{"formula": "Cs2Ga2As2O", "case": "(110) film, about 8 Å thick (on the ordered crystal's own axes)", "xc": "TASK", "calculated minimum direct band gap [eV]": 2.622}
{"formula": "Ag₂HgGeS₂Te₂", "sg": "Fmm2", "case": "(1 1 0) surface, thickness t = 12.0 Å", "xc": "GGA-PBEsol", "E_surf [J m-2]": 0.23}
{"formula": "CaNi₄Au₈", "sg": "C2/m", "case": "neutral calcium on the nickel site, 26-atom supercell, referenced to the pure elements", "xc": "r²SCAN", "formation energy [eV]": -0.13}
{"formula": "BaIrNiSi₂", "sg": "I4̄m2", "case": "ruthenium at the iridium position, 1 out of 5", "xc": "HSE", "electronic DOS in a window of about ±0.4 eV centered on the Fermi energy [states/eV per atom]": 0.372}
{"formula": "B2 RuAl", "case": "antimony at the aluminum position, dopant: Sb, 25%", "xc": "optB88-vdW", "electronic DOS in a window of about ±0.4 eV centered on the Fermi energy [states/eV per atom]": 0.481}
{"formula": "CoNiSi₄", "sg": "Pmmn", "case": "(1 0 0) surface, thickness t = 3.8 Å", "xc": "SevenNet-l3i5 (machine-learned potential)", "E_surf [J m-2]": 1.49}
{"formula": "Ru₂CuAl₃", "sg": "P4/nmm", "xc": "HSE", "calculated band gap E_g [eV]": 0.00}
{"formula": "Li₂TlAlSe₄", "sg": "I4̄", "case": "neutral lithium-site vacancy (site 2 of 2), 32-atom supercell, referenced to the pure elements", "xc": "SevenNet-l3i5 (machine-learned potential)", "formation energy [eV]": 2.56}
{"formula": "Co₃B", "sg": "Pnma", "case": "(1 0 0) surface, thickness t = 10.2 Å", "xc": "r²SCAN", "E_surf [J m-2]": 2.87}
{"formula": "Fe6Ga2N", "sg": "P4/mmm", "case": "O substituting for N, 1 in 4", "xc": "r²SCAN", "length of lattice vector a [angstrom]": 3.768, "lattice constant c [angstrom]": 7.450, "⟨d_NN⟩ (dopant site, 6-fold coordination) [angstrom]": 1.979, "ΔV_atom/V_atom [%]": 0.659}
{"formula": "4H-BaCrO₃", "sg": "P6₃/mmc", "xc": "r²SCAN", "remark": "not the ground state", "electronic DOS in a window of about ±0.4 eV centered on the Fermi energy [states/eV per atom]": 0.422, "spin polarization near the Fermi level [%]": 100, "largest atomic spin magnetic moment [μB]": 1.865}
{"formula": "MgAlNO", "sg": "Pca2₁", "case": "copper at the magnesium position, 1 out of 8", "xc": "r2SCAN+rVV10", "total spin magnetic moment of the cell [μB]": 1, "largest atomic spin magnetic moment [μB]": 0.569}
{"formula": "Ca₂Rh₄GaSn₃", "sg": "C222", "case": "lead at the tin position (4-fold site), 1 out of 9", "xc": "rMS-RPBEl", "electronic DOS in a window of about ±0.4 eV centered on the Fermi energy [states/eV per atom]": 0.478}
{"formula": "Sc₃NiZn₂", "sg": "Cmmm", "case": "(0 1 0) surface, thickness t = 13.7 Å", "xc": "HISS", "remark": "doubtful", "electronic DOS in a window of about ±0.2 eV centered on the Fermi energy [states/eV per atom]": 0.425}
{"formula": "CsVMo₂O₈", "sg": "P3̄", "xc": "PBEsol+SOC", "largest atomic spin magnetic moment [μB]": 1.586, "maximum absolute local orbital moment [μB]": 0.056}
{"formula": "Sc₂Rh₆B", "sg": "Fm3̄m", "case": "neutral rhodium-site vacancy, 36-atom supercell", "xc": "r²SCAN", "electronic DOS in a window of about ±0.4 eV centered on the Fermi energy [states/eV per atom]": 0.729}